Calculated properties

According to r²SCAN, a threefold-coordinated As with a dangling bond, bonded to one As, one Ga and one In, near the interface of Al$_{2}$O$_{3}$ on the As-terminated In$_{0.5}$Ga$_{0.5}$As(001) surface (1.4 Å into the In0.5Ga0.5As from interface 2, the lower As-terminated (001) face of In0.5Ga0.5As against Al2O3, total charge 0, reaction: As-H + H′2 → As-H′ + HH′) (remark: one path at one site in one model; an end point may not be fully relaxed; more than one step, with one saddle converged; not checked against measurements) has an energy at the top of the reaction barrier, taking the isolated uncharged passivated site plus H$_{2}$ in vacuum as zero of 0.92 eV.